Relaxed structures from a DFT study of these cases:
- an O vacancy with added NH near the interface of amorphous Al2O3 on amorphous In3GaZn2O8
- an O vacancy near the interface of amorphous Al2O3 on amorphous In3GaZn2O8

They can include metastable forms and reference structures, such as a clean host or a free molecule. Learned potentials proposed many of the starting structures, and made any amorphous part.

A periodic cell (Al52Ga10HIn30NO157Zn20, charge +4), relaxed in r2SCAN:
271
Lattice="11 0 0 0 11 0 0 0 26.1985" pbc="T T T"
O 0.325 10.049 0.229
O 7.534 9.449 0.297
In 8.239 3.493 0.387
O 5.448 7.102 0.401
In 2.551 3.712 0.619
Zn 3.603 0.314 0.738
Zn 6.892 0.22 0.766
O 9.178 5.178 0.99
Ga 5.711 5.259 0.978
O 6.029 3.224 1.127
In 3.446 7.425 1.111
In 9.41 9.114 1.086
O 1.319 7.723 1.175
O 3.849 5.184 1.411
In 0.053 6.04 1.386
Zn 0.062 2.403 1.611
O 9.199 2.216 1.699
O 3.29 9.653 1.725
O 3.326 2.013 1.906
Zn 1.355 9.714 1.948
O 1.062 3.932 2.289
O 5.855 0.102 2.438
O 9.459 7.478 2.408
O 0.881 0.781 2.565
O 8.882 10.508 2.607
O 6.494 5.676 2.704
Zn 8.435 5.73 2.693
In 5.367 2.127 2.754
O 4.008 7.243 3.156
Zn 4.156 5.153 3.387
Ga 10.355 0.107 3.511
Ga 2.355 1.534 3.454
Zn 8.907 2.732 3.508
In 4.325 9.469 3.53
O 0.595 6.505 3.624
O 0.258 9.435 3.63
O 7.199 1.965 3.924
O 9.445 4.515 3.997
Ga 10.231 7.737 4.098
In 7.289 10.699 4.113
O 4.713 3.481 4.224
Zn 2.354 7.101 4.236
O 3.507 0.331 4.288
In 0.656 4.434 4.298
O 6.163 8.935 4.264
In 6.396 6.887 4.537
O 10.1 1.523 4.634
O 2.684 5.278 4.819
O 1.788 2.545 4.915
O 8.552 7.123 5.001
O 3.006 8.673 5.199
Zn 1.255 9.486 5.305
In 6.357 2.846 5.608
O 8.826 10.198 5.6
O 6.861 4.96 5.659
O 6.3 0.507 5.946
O 10.881 8.123 5.908
Zn 4.273 0.474 6.031
In 8.973 5.032 6.02
In 3.183 3.805 6.083
O 0.113 4.801 6.319
O 5.24 6.92 6.328
In 9.2 1.077 6.47
Zn 1.196 1.551 6.525
O 4.548 2.348 6.65
O 8.192 2.969 6.787
In 8.883 8.407 6.764
O 1.435 10.629 6.806
Zn 0.415 6.559 7.017
In 3.899 8.223 7.08
Zn 5.938 5.438 7.308
O 9.393 6.462 7.646
O 4.325 10.266 7.656
O 10.72 1.592 7.762
O 2.141 2.865 7.774
O 1.835 7.761 7.867
In 6.449 10.744 7.898
O 7.218 8.755 7.982
O 4.218 4.689 8.136
Ga 1.003 9.482 8.131
O 8.3 0.587 8.342
In 4.065 2.591 8.685
O 10.247 9.268 8.781
In 7.787 2.792 8.873
O 6.873 4.858 8.968
O 5.946 1.746 9.063
In 0.481 2.974 9.111
Zn 8.722 5.596 9.223
O 4.392 7.911 9.291
O 9.563 3.844 9.688
Zn 2.338 7.552 9.806
O 1.866 9.709 9.799
In 3.964 10.113 9.82
In 9.524 0.113 9.929
In 6.672 8.164 9.874
In 4.807 5.479 9.95
O 3.332 1.171 10.1
O 6.054 10.178 10.14
Ga 10.162 8.118 10.295
O 0.54 6.94 10.445
O 8.559 7.192 10.422
O 10.971 1.433 10.564
O 1.986 3.65 10.611
Zn 1.52 0.356 10.794
O 8.142 1.589 10.815
Zn 6.305 1.019 10.89
O 4.643 3.568 10.994
O 3.17 6.303 11.198
O 6.052 6.594 11.21
Ga 3.162 2.45 11.528
H 5.46 3.34 11.462
O 9.929 9.558 11.486
In 1.272 5.378 11.605
In 9.362 2.914 11.795
O 3.637 9.576 12.017
Zn 7.898 6.36 12.172
In 4.547 7.617 12.281
O 10.822 4.182 12.432
O 2.173 1.22 12.465
O 5.328 1.3 12.543
O 7.905 4.453 12.546
O 6.183 8.793 12.799
Zn 5.282 10.442 12.963
Ga 9.879 8.946 13.258
O 10.042 1.598 13.415
O 3.935 3.776 13.536
O 8.601 7.609 13.487
O 0.596 8.281 13.615
Ga 0.857 1.424 13.727
In 2.359 9.444 13.658
O 1.208 5.631 13.957
O 3.453 7.443 13.999
N 4.968 3.59 14.188
Al 0.092 4.243 14.167
Zn 3.18 5.521 14.242
Ga 5.911 1.748 14.32
Al 7.914 4.237 14.287
O 7.595 2.525 14.536
In 7.135 8.79 14.64
O 1.202 10.882 14.624
O 1.148 2.955 14.681
O 9.335 9.921 14.776
O 6.279 10.808 14.808
O 9.557 4.692 14.915
Al 0.752 7.084 14.924
In 9.122 1.143 15.265
O 7.241 5.584 15.275
O 3.055 9.383 15.651
O 10.231 7.306 15.771
Al 8.885 6.155 15.947
O 5.637 7.695 15.898
O 4.023 5.822 15.982
Al 3.674 7.692 15.985
O 5.195 1.676 16.076
O 1.922 6.908 16.181
Al 9.776 8.993 16.301
Al 1.832 10.523 16.333
Al 5.763 5.829 16.356
Al 1.298 2.714 16.544
O 2.946 3.603 16.456
O 10.446 2.189 16.575
O 8.105 8.327 16.576
Al 6.143 0.289 16.736
O 7.972 0.346 16.818
Al 2.339 5.244 16.841
O 2.046 1.159 16.877
O 0.619 4.418 16.963
O 0.283 9.709 16.953
Al 4.465 2.958 17.075
O 5.742 4.194 17.207
Al 9.871 3.707 17.374
O 8.906 5.251 17.448
O 5.488 9.791 17.391
Al 6.521 8.237 17.486
O 8.152 2.958 17.65
O 6.622 6.396 17.913
O 3.837 7.764 17.904
Al 7.307 4.473 18.04
O 2.576 10.242 18.168
Al 7.992 1.359 18.296
Al 4.091 9.422 18.403
O 6.319 0.958 18.63
O 4.042 2.158 18.558
O 2.521 5.372 18.572
Al 0.841 9.611 18.712
Al 2.485 1.157 18.762
O 1.367 2.629 18.782
Al 2.788 7.004 19.137
O 10.165 3.534 19.178
Al 1.12 4.404 19.224
O 6.787 8.492 19.233
O 1.361 8.009 19.254
O 10.159 9.099 19.281
O 9.277 0.924 19.411
O 0.774 0.255 19.523
Al 10.842 1.895 19.548
O 0.023 5.768 19.492
Al 7.195 6.775 19.677
O 7.523 4.716 19.805
Al 5.061 1.541 19.904
Al 9.417 5.052 19.998
O 8.898 6.817 20.049
Al 10.643 7.448 19.953
O 4.492 9.397 20.129
Al 9.419 10.345 20.25
O 3.341 0.803 20.426
Al 6.275 9.715 20.464
O 3.493 6.745 20.733
O 5.905 2.835 20.933
O 5.979 6.323 20.893
O 1.81 4.293 20.963
O 7.935 10.047 21.026
O 5.781 0.378 21.158
O 0.379 1.925 21.273
Al 6.174 4.581 21.282
Al 0.872 0.209 21.452
O 1.906 9.78 21.485
Al 3.633 10.303 21.46
O 9.832 4.63 21.662
Al 2.908 5.441 21.746
O 0.086 7.419 21.677
O 10.314 10.456 21.744
Al 4.903 7.443 21.799
O 6.147 8.741 22.047
Al 1.313 3.072 22.136
Al 6.547 1.662 22.215
O 4.346 4.533 22.277
Al 1.627 8.152 22.411
Al 0.073 5.755 22.572
O 3.536 8.454 22.608
O 8.175 2.293 22.679
Al 7.583 9.549 22.681
O 7.171 4.827 22.81
O 1.856 6.319 22.858
O 2.705 2.365 23.001
Al 8.809 4.087 23.005
O 4.006 10.945 23.184
O 0.976 0.394 23.399
O 0.623 4.054 23.371
Al 10.429 10.008 23.436
O 7.057 0.073 23.532
Al 4.121 3.281 23.484
O 8.977 8.884 23.518
O 5.559 2.253 23.646
O 5.068 6.718 23.578
Al 2.624 0.792 23.825
O 9.764 5.849 23.81
O 0.711 8.813 23.89
Al 6.478 5.8 24.13
Al 8.524 1.48 24.244
Al 4.084 8.064 24.233
Al 5.411 10.9 24.29
Al 9.204 7.352 24.45
O 9.822 0.317 24.594
O 9.331 3.324 24.628
O 7.48 7.12 24.814
O 5.349 9.19 24.835
Al 0.05 3.829 24.992
O 3.983 3.345 25.268
Al 0.521 0.581 25.365
O 2.776 8.006 25.36
O 2.344 0.509 25.504
O 6.429 4.617 25.457
O 7.431 1.782 25.633
Al 5.674 2.598 25.558
Al 0.978 8.392 25.637
O 5.173 0.777 25.834
O 10.231 7.725 25.835
Al 6.507 8.242 25.802
O 0.516 2.312 25.867
O 0.983 4.944 25.996

A periodic cell (Al52Ga10HIn30NO157Zn20, charge +6), relaxed in r2SCAN:
271
Lattice="11 0 0 0 11 0 0 0 26.1985" pbc="T T T"
O 0.324 10.023 0.216
In 8.206 3.519 0.346
O 7.533 9.438 0.285
O 5.443 7.083 0.407
In 2.537 3.698 0.601
Zn 3.602 0.278 0.724
Zn 6.899 0.203 0.769
Ga 5.691 5.241 0.986
O 9.156 5.167 1.034
O 6.002 3.208 1.123
In 3.435 7.403 1.109
In 9.405 9.106 1.075
O 1.307 7.697 1.185
O 3.824 5.173 1.391
In 0.05 6.009 1.403
Zn 0.057 2.394 1.601
O 9.188 2.273 1.69
O 3.265 9.633 1.721
O 3.294 1.996 1.872
Zn 1.329 9.679 1.946
O 1.008 3.949 2.284
O 5.839 0.076 2.428
O 9.406 7.485 2.414
O 0.833 0.752 2.53
O 8.847 10.553 2.556
In 5.33 2.096 2.734
O 6.444 5.656 2.737
Zn 8.38 5.757 2.711
O 3.979 7.222 3.161
Ga 2.317 1.485 3.397
Zn 4.135 5.163 3.361
Ga 10.316 0.095 3.508
Zn 8.871 2.744 3.499
In 4.294 9.446 3.523
O 0.537 6.491 3.637
O 0.205 9.422 3.618
O 7.166 1.967 3.903
O 9.377 4.52 4.026
Ga 10.177 7.727 4.103
In 7.254 10.676 4.092
O 3.519 0.346 4.248
O 4.676 3.475 4.189
Zn 2.31 7.083 4.226
In 0.579 4.422 4.309
O 6.115 8.924 4.305
O 10.058 1.526 4.615
In 6.328 6.875 4.594
O 1.701 2.485 4.836
O 2.62 5.252 4.782
O 8.496 7.111 5.013
O 2.965 8.668 5.17
Zn 1.204 9.451 5.289
In 6.354 2.884 5.575
O 8.814 10.18 5.551
O 6.77 4.988 5.743
O 6.312 0.515 5.941
In 3.15 3.679 5.889
O 10.842 8.099 5.906
Zn 4.291 0.473 5.982
In 8.905 5.056 6.047
In 9.097 1.083 6.416
O 0.049 4.753 6.372
O 5.164 6.925 6.399
Zn 1.133 1.467 6.463
O 4.568 2.362 6.611
O 8.172 3.004 6.778
In 8.844 8.415 6.765
O 1.445 10.586 6.785
Zn 0.381 6.54 7.018
In 3.841 8.268 7.074
Zn 5.801 5.431 7.405
O 2.088 2.849 7.601
O 4.286 10.306 7.628
O 9.36 6.487 7.652
O 10.653 1.469 7.751
O 1.824 7.751 7.855
In 6.391 10.732 7.896
O 7.177 8.762 7.994
Ga 0.989 9.466 8.124
O 8.192 0.642 8.287
O 4.21 4.682 8.38
In 3.978 2.586 8.588
O 10.212 9.312 8.743
In 7.726 2.839 8.866
In 0.375 3.081 8.861
O 6.865 4.867 9.042
O 5.862 1.856 9.154
Zn 8.698 5.656 9.246
O 4.332 8.071 9.432
O 9.54 3.894 9.625
In 9.585 0.225 9.734
Zn 2.402 7.498 9.774
O 1.813 9.704 9.802
In 3.898 10.204 9.807
In 6.624 8.195 9.892
O 3.148 1.213 9.96
O 6.01 10.247 10.139
In 4.944 5.177 10.226
O 1.806 3.825 10.318
Ga 10.164 8.207 10.297
O 0.551 7.024 10.408
O 8.56 7.273 10.429
O 10.979 1.548 10.491
Zn 1.336 0.244 10.838
O 8.194 1.617 10.75
Zn 6.378 1.046 10.887
Ga 2.715 2.524 11.228
O 6.076 6.585 11.249
O 3.193 6.23 11.276
O 4.349 3.465 11.439
In 1.207 5.447 11.536
O 10.047 9.661 11.477
In 9.455 2.9 11.726
H 4.982 2.824 11.839
O 3.64 9.712 12.024
In 4.521 7.71 12.14
Zn 7.944 6.392 12.165
O 2.079 1.285 12.388
O 10.945 4.106 12.427
O 8.039 4.482 12.535
O 5.568 1.367 12.664
O 6.195 8.827 12.745
Zn 5.31 10.478 12.892
Ga 9.931 9.028 13.236
O 10.07 1.624 13.434
O 8.66 7.667 13.461
O 0.636 8.336 13.63
In 2.404 9.491 13.684
Ga 0.876 1.464 13.752
O 1.198 5.687 13.908
O 3.562 7.589 13.964
O 3.877 3.635 14.146
N 5.01 3.593 14.067
Al 0.141 4.255 14.161
Zn 3.095 5.772 14.224
Al 8.02 4.263 14.268
Ga 6.193 1.562 14.416
O 7.705 2.563 14.604
In 7.158 8.748 14.596
O 1.264 10.935 14.644
O 1.185 2.982 14.729
O 9.392 9.953 14.787
O 9.633 4.738 14.929
Al 0.748 7.127 14.918
O 6.359 10.734 14.873
O 7.287 5.602 15.247
In 9.235 1.132 15.31
O 3.095 9.412 15.683
O 10.271 7.333 15.804
O 4.092 5.819 15.891
O 5.682 7.715 15.908
Al 8.916 6.197 15.968
Al 3.746 7.741 15.982
O 5.287 1.674 16.059
O 1.994 6.89 16.103
Al 5.82 5.863 16.342
Al 9.803 9.021 16.31
Al 1.873 10.541 16.354
O 3.014 3.603 16.464
O 10.505 2.195 16.625
Al 1.34 2.714 16.591
O 8.142 8.307 16.562
Al 6.202 0.276 16.819
O 8.034 0.352 16.847
Al 2.393 5.25 16.832
O 2.119 1.171 16.89
O 0.681 4.43 17.007
O 0.316 9.734 16.957
Al 4.534 2.938 17.086
O 5.789 4.201 17.142
Al 9.907 3.723 17.382
O 5.524 9.783 17.43
O 8.944 5.265 17.451
Al 6.573 8.243 17.498
O 8.192 2.972 17.656
O 6.654 6.391 17.908
O 3.859 7.757 17.891
Al 7.342 4.485 18.028
O 2.606 10.241 18.185
Al 8.043 1.38 18.316
Al 4.115 9.411 18.419
O 6.363 0.974 18.629
O 4.092 2.152 18.557
O 2.567 5.379 18.561
Al 0.867 9.62 18.716
Al 2.523 1.149 18.773
O 1.409 2.625 18.773
Al 2.815 7.008 19.137
O 10.208 3.541 19.181
Al 1.153 4.401 19.198
O 1.379 8.004 19.239
O 6.824 8.475 19.247
O 10.178 9.103 19.273
O 9.309 0.931 19.435
O 0.807 0.258 19.526
Al 10.877 1.892 19.549
O 0.057 5.767 19.512
Al 7.217 6.757 19.691
O 7.546 4.723 19.796
Al 5.096 1.535 19.915
Al 10.664 7.455 19.929
Al 9.439 5.039 20.01
O 8.931 6.81 20.052
O 4.513 9.375 20.141
Al 9.433 10.341 20.256
O 3.381 0.803 20.419
Al 6.297 9.69 20.481
O 3.511 6.743 20.732
O 5.934 2.824 20.935
O 1.827 4.28 20.945
O 5.993 6.313 20.899
O 7.954 10.034 21.038
O 5.803 0.361 21.156
O 0.397 1.916 21.274
Al 6.173 4.57 21.297
Al 0.886 0.2 21.461
O 1.935 9.778 21.479
Al 3.662 10.31 21.457
O 9.838 4.613 21.669
Al 2.927 5.424 21.72
O 0.115 7.402 21.664
O 10.34 10.425 21.741
Al 4.917 7.432 21.813
Al 1.332 3.064 22.131
O 6.163 8.727 22.061
Al 6.56 1.645 22.225
O 4.357 4.516 22.262
Al 1.66 8.167 22.421
Al 0.073 5.724 22.585
O 3.543 8.431 22.625
O 8.189 2.27 22.686
Al 7.599 9.536 22.694
O 7.177 4.809 22.814
O 1.851 6.309 22.82
O 2.717 2.349 22.991
Al 8.805 4.053 23.002
O 4.021 10.934 23.18
O 0.985 0.376 23.396
O 0.642 4.046 23.368
Al 10.441 9.996 23.439
O 7.066 0.058 23.543
Al 4.131 3.267 23.479
O 8.995 8.868 23.518
O 5.571 2.245 23.645
O 5.072 6.692 23.582
Al 2.634 0.778 23.823
O 9.771 5.846 23.808
O 0.716 8.789 23.884
Al 6.489 5.787 24.136
Al 4.088 8.032 24.249
Al 8.518 1.447 24.252
Al 5.416 10.87 24.296
Al 9.205 7.342 24.456
O 9.83 0.302 24.594
O 9.335 3.32 24.629
O 7.483 7.11 24.817
O 5.342 9.166 24.845
Al 0.055 3.808 24.985
O 3.984 3.336 25.258
Al 0.529 0.561 25.366
O 2.764 7.962 25.357
O 2.347 0.489 25.497
O 6.447 4.611 25.469
O 7.432 1.768 25.641
Al 5.661 2.567 25.559
Al 0.971 8.361 25.639
O 5.172 0.756 25.831
O 10.228 7.701 25.843
Al 6.505 8.222 25.811
O 0.52 2.295 25.866
O 0.97 4.932 25.989

A periodic cell (Al52Ga10HIn30NO157Zn20, charge +4, net moment 2 μB), relaxed in r2SCAN:
271
Lattice="11 0 0 0 11 0 0 0 26.1985" pbc="T T T"
O 0.326 10.046 0.231
O 7.534 9.447 0.298
In 8.237 3.493 0.388
O 5.447 7.099 0.401
In 2.551 3.713 0.618
Zn 3.603 0.314 0.739
Zn 6.895 0.219 0.768
O 9.18 5.177 0.991
Ga 5.71 5.257 0.979
O 6.027 3.222 1.127
In 3.446 7.423 1.116
In 9.41 9.112 1.088
O 1.318 7.72 1.181
O 3.848 5.184 1.411
In 0.057 6.033 1.394
Zn 0.062 2.409 1.614
O 9.199 2.219 1.699
O 3.288 9.653 1.727
O 3.324 2.015 1.902
Zn 1.354 9.712 1.951
O 1.056 3.944 2.29
O 5.855 0.103 2.436
O 9.459 7.477 2.411
O 0.88 0.783 2.563
O 8.881 10.511 2.603
O 6.495 5.677 2.703
Zn 8.435 5.732 2.692
In 5.363 2.126 2.754
O 4.01 7.243 3.16
Zn 4.153 5.156 3.386
Ga 10.353 0.109 3.509
Ga 2.354 1.535 3.451
Zn 8.908 2.738 3.507
In 4.325 9.473 3.531
O 0.595 6.509 3.634
O 0.256 9.438 3.631
O 7.199 1.969 3.92
O 9.445 4.521 4.002
Ga 10.228 7.74 4.102
In 7.289 10.702 4.111
O 4.713 3.486 4.22
Zn 2.356 7.106 4.242
O 3.515 0.34 4.284
In 0.654 4.439 4.306
O 6.164 8.938 4.259
In 6.394 6.891 4.535
O 10.099 1.527 4.628
O 2.683 5.281 4.821
O 1.788 2.551 4.907
O 8.549 7.13 5.005
O 3.007 8.681 5.2
Zn 1.252 9.486 5.307
In 6.361 2.855 5.602
O 8.83 10.201 5.593
O 6.857 4.97 5.655
O 6.308 0.509 5.946
O 10.877 8.128 5.911
Zn 4.282 0.478 6.027
In 8.97 5.042 6.022
In 3.188 3.805 6.079
O 0.111 4.806 6.332
O 5.243 6.937 6.331
In 9.193 1.084 6.462
Zn 1.201 1.549 6.512
O 4.558 2.352 6.643
O 8.19 2.979 6.784
In 8.876 8.418 6.767
O 1.44 10.632 6.804
Zn 0.412 6.569 7.022
In 3.901 8.239 7.084
Zn 5.933 5.447 7.304
O 9.388 6.475 7.647
O 10.721 1.603 7.739
O 4.326 10.283 7.661
O 2.148 2.86 7.757
O 1.834 7.774 7.87
In 6.447 10.763 7.909
O 7.218 8.776 7.997
O 4.218 4.691 8.128
Ga 1.002 9.495 8.136
O 8.304 0.599 8.338
In 4.071 2.588 8.675
O 10.245 9.283 8.782
In 7.783 2.802 8.871
O 6.869 4.864 8.961
O 5.949 1.739 9.057
In 0.468 3.002 9.069
Zn 8.711 5.61 9.222
O 4.392 7.934 9.291
O 9.558 3.859 9.674
Zn 2.341 7.566 9.804
O 1.863 9.73 9.804
In 3.959 10.133 9.827
In 9.52 0.123 9.93
In 4.807 5.473 9.947
In 6.656 8.181 9.883
O 3.323 1.196 10.105
O 6.043 10.198 10.171
Ga 10.154 8.134 10.295
O 0.536 6.966 10.449
O 8.551 7.209 10.419
O 10.963 1.459 10.542
O 1.961 3.71 10.546
Zn 1.515 0.385 10.79
O 8.141 1.599 10.812
Zn 6.296 1.056 10.905
O 4.648 3.542 10.947
O 3.167 6.313 11.187
O 6.049 6.591 11.205
Ga 3.096 2.532 11.49
H 5.406 3.387 11.534
O 9.927 9.57 11.492
In 1.265 5.407 11.605
In 9.385 2.911 11.776
O 3.642 9.573 12.025
Zn 7.904 6.364 12.162
In 4.543 7.597 12.291
O 2.16 1.281 12.446
O 10.859 4.156 12.424
O 7.95 4.458 12.523
O 5.38 1.292 12.608
O 6.181 8.768 12.811
Zn 5.295 10.423 12.948
Ga 9.884 8.951 13.26
O 10.044 1.587 13.414
O 3.765 3.788 13.444
O 8.611 7.607 13.487
O 0.597 8.277 13.624
Ga 0.864 1.432 13.731
In 2.366 9.425 13.662
N 4.954 3.63 13.858
O 1.197 5.63 13.96
O 3.447 7.415 14.006
Al 0.087 4.239 14.16
Al 7.909 4.237 14.258
Zn 3.158 5.482 14.278
Ga 5.973 1.683 14.355
O 7.602 2.53 14.545
In 7.144 8.771 14.646
O 1.229 10.885 14.614
O 1.109 2.949 14.714
O 9.348 9.917 14.784
O 6.307 10.777 14.833
O 9.553 4.689 14.901
Al 0.751 7.079 14.932
In 9.144 1.137 15.274
O 7.232 5.579 15.257
O 3.057 9.367 15.656
O 10.229 7.296 15.778
Al 8.89 6.133 15.933
O 5.641 7.691 15.907
O 4.037 5.807 15.988
Al 3.678 7.677 15.987
O 5.211 1.661 16.058
O 1.926 6.889 16.186
Al 9.778 8.985 16.308
Al 1.84 10.517 16.331
Al 5.773 5.837 16.366
O 2.938 3.6 16.454
O 10.442 2.174 16.612
Al 1.291 2.708 16.561
O 8.105 8.332 16.585
Al 6.154 0.277 16.758
O 7.985 0.346 16.826
O 2.049 1.153 16.877
Al 2.336 5.233 16.858
O 0.289 9.702 16.95
Al 4.466 2.95 17.045
O 0.615 4.41 17
O 5.752 4.183 17.178
Al 9.867 3.697 17.394
O 8.899 5.24 17.44
O 5.489 9.783 17.403
Al 6.525 8.235 17.495
O 8.151 2.951 17.672
O 6.622 6.388 17.919
O 3.836 7.754 17.908
Al 7.304 4.465 18.041
O 2.579 10.236 18.167
Al 8.002 1.351 18.305
Al 4.09 9.412 18.408
O 4.057 2.145 18.535
O 6.328 0.944 18.632
O 2.524 5.365 18.585
Al 0.843 9.606 18.711
Al 2.494 1.152 18.756
O 1.373 2.619 18.786
Al 2.787 6.999 19.143
O 10.169 3.528 19.195
Al 1.111 4.398 19.221
O 6.79 8.484 19.241
O 1.363 8.006 19.257
O 10.159 9.093 19.278
O 9.282 0.917 19.423
O 0.777 0.246 19.527
O 0.018 5.766 19.493
Al 10.848 1.885 19.552
Al 7.196 6.766 19.686
O 7.522 4.716 19.806
Al 5.066 1.537 19.896
Al 9.417 5.049 20.009
Al 10.644 7.445 19.957
O 8.898 6.814 20.061
O 4.492 9.389 20.133
Al 9.421 10.335 20.255
O 3.351 0.805 20.415
Al 6.276 9.707 20.469
O 3.491 6.742 20.739
O 5.908 2.829 20.93
O 5.976 6.318 20.898
O 1.804 4.289 20.965
O 7.935 10.043 21.03
O 5.777 0.371 21.158
O 0.381 1.916 21.277
Al 6.168 4.575 21.288
Al 0.872 0.201 21.456
O 1.917 9.781 21.49
Al 3.642 10.312 21.457
O 9.832 4.627 21.669
Al 2.905 5.435 21.746
O 0.092 7.415 21.68
O 10.318 10.442 21.748
Al 4.901 7.439 21.805
Al 1.311 3.067 22.138
O 6.148 8.735 22.051
Al 6.546 1.655 22.216
O 4.345 4.526 22.273
Al 1.633 8.148 22.416
Al 0.076 5.752 22.578
O 3.536 8.446 22.617
O 8.175 2.288 22.681
Al 7.584 9.544 22.686
O 7.17 4.822 22.812
O 1.858 6.312 22.863
O 2.705 2.358 23
Al 8.807 4.08 23.008
O 4.007 10.943 23.185
O 0.974 0.389 23.404
O 0.624 4.048 23.375
Al 10.431 10.002 23.441
O 7.055 0.069 23.532
Al 4.12 3.276 23.484
O 8.978 8.88 23.523
O 5.56 2.252 23.645
O 5.069 6.71 23.583
Al 2.623 0.786 23.827
O 9.768 5.846 23.817
O 0.713 8.807 23.893
Al 6.48 5.797 24.133
Al 8.524 1.477 24.248
Al 4.085 8.055 24.24
Al 5.41 10.894 24.293
Al 9.205 7.349 24.455
O 9.821 0.313 24.597
O 9.33 3.32 24.629
O 7.481 7.117 24.817
O 5.348 9.185 24.838
Al 0.049 3.828 24.995
O 3.983 3.344 25.267
Al 0.521 0.579 25.369
O 2.775 8 25.366
O 2.344 0.507 25.506
O 6.431 4.614 25.46
O 7.43 1.78 25.635
Al 5.674 2.595 25.558
Al 0.978 8.387 25.641
O 5.173 0.775 25.833
O 10.231 7.724 25.839
Al 6.508 8.239 25.805
O 0.516 2.311 25.87
O 0.984 4.944 25.996
